| crystal | space group | case | method | remark | result |
|---|---|---|---|---|---|
| Si6CSn3Ge2 | C2 | - | WC | doubtful: it includes the strain energy of another functional's geometry | energy relative to the composition-weighted average of Si6CGe5 and Si6CSn5 in their C2 forms 48.81 meV per atom |
| In2GaBAs4 | Pmm2 | C at the As position (next to 2 B), 1/16 substitution | r2SCAN | - | lattice parameter along the a axis 4.134 Å; b 7.828 Å; c 5.565 Å; average nearest-neighbor distance at the 2-coordinate dopant site 1.537 Å; relative change in volume per atom -1.718 % |
| Ca2Ag(10-10) slab | P-62m | slab thickness = 7.1 Å | r²SCAN+SOC | - | WF 2.74 eV |
| V8W | I4/mmm | Nb at the vanadium position (14-fold site), 1/24 substitution | HSE06 | - | energy of substitution 0.17 eV |
| LiMgSc8Ag2Zn4 | P2/m | - | MACE-MPA-0 (machine-learned potential) | - | incompressibility 61 GPa |
| Pb3SnS2Se2 | Pmm2 | neutral Pb vacancy (site 2 of 3), 32-atom cell | HSE06 | - | calculated widest DOS gap near the Fermi level E_F 0.439 eV; calculated energy of the lowest unoccupied state relative to the highest occupied state 0.000 eV |
| Rb4AuICl2 | P2/m | S at the Cl position (site 2 of 2), 1/8 substitution | HSE06 | - | calculated widest DOS gap near the Fermi level E_F 2.435 eV; calculated energy of the lowest unoccupied state relative to the highest occupied state 1.245 eV; net magnetic moment of the simulation cell (spin only) 1 μ_B |
| V2MoRu3 | P4/mmm | - | HSE06 | - | calculated E_gap 0.00 eV |
| C54 titanium disilicide | - | Mg at the Si position, 1/24 substitution | r2SCAN | - | lattice parameter along the a axis 4.809 Å; b 8.255 Å; c 8.576 Å; average nearest-neighbor distance at the 10-coordinate dopant site 2.729 Å; relative change in volume per atom 1.657 % |
| In2Al2N3Sb | Pm | C at the N position (site 3 of 6), 1/12 substitution | r2SCAN | - | lattice parameter along the a axis 6.390 Å; b 3.481 Å; c 11.97 Å; average nearest-neighbor distance at the 2-coordinate dopant site 1.946 Å; relative change in volume per atom 0.037 % |
| CaMg2PBi | P3m1 | (11-20) surface, 6.7 Å film | PET-OMAD-S+D3(BJ) (machine-learned potential) | - | specific surface energy 0.98 J/m² |
| TaCoNiSi3 | R3m | - | r2SCAN | - | lattice parameter along the a axis 3.858 Å; c 19.38 Å |
| In6Ga2P2As5Te | P3m1 | far pair | HSE06 | doubtful: it includes the strain energy of another functional's geometry | binding energy E_b of the defect pair (negative for attraction) 0.225 eV |
| Pd5Sn(110) slab | Cmme | slab thickness = 9.1 Å | r2SCAN | - | mean distance to the closest neighbouring atom 2.750 Å; slab thickness between the outermost nuclei 6.874 Å; minimum nearest-neighbour distance 2.703 Å |
| InGeS3 | P-31m | - | MS0 | - | calculated minimum direct band gap 2.370 eV |
| MgRh4Se8 | F-43m | - | HSE06 | - | density of states N(E) averaged over approximately E_F ± 0.4 eV 0.497 states/eV per atom |